First-principles data

HSE06 on r2SCAN geometries predicts that the recoil ejection of Br from the surface of (2×1)-reconstructed Si(100) surface with one H per dimer atom, of which 6.8 per nm² are then replaced with Br (outermost Br atom with 1 Br-Si bond to the surface, recoil along the outward surface normal, 1.18 nm² cell, 0 K) (remark: the same calculation in r2SCAN missed its lab check on differences between elements' cohesive energies) has a frozen-atom removal energy (to take neutral Br far away with every atom frozen) of 3.45 eV.